Calculated properties

Mg2Cd [Cmcm, no. 63], under uniaxial strain of +1.6% in the [010] direction by MACE-MPA-0 (machine-learned potential) → E_strain 0.734 meV/atom, uniaxial stress (+ tensile, − compressive) 0.662 GPa
ZnIn2Se4 [I-4, no. 82], +2% (001) biaxial strain by PBE+D4 → E_strain 3.309 meV/atom, average in-plane stress (σ_xx + σ_yy)/2 (tensile > 0) 0.937 GPa
pyrite-type CdS2 [Pa-3, no. 205], under uniaxial strain of +1% in the [111] direction by PET-OMat-S (machine-learned potential) → E_strain 0.439 meV/atom, uniaxial stress (+ tensile, − compressive) 0.655 GPa
Ti4HfCN4 [R3m, no. 160], -1.5% (0001) biaxial strain by PET-OMAD-S (machine-learned potential) → E_strain 6.303 meV/atom, average in-plane stress (σ_xx + σ_yy)/2 (tensile > 0) -7.032 GPa